DFT results

RPBE+D4 run on O diffusion in bulk Ir (remark: the same calculation in r2SCAN missed its lab check) finished: energy difference between substitutional O and the most stable state of O there = 0.00 eV, relative energy of interstitial O, referenced to the most stable O state there = 0.07 eV